Computed values

Formula; Space group; System; Method; Theoretical E_gap [eV]
MgCu2SiSe4; Pmn21; -1.2% uniaxial strain along [010]; HISS+SOC; 2.58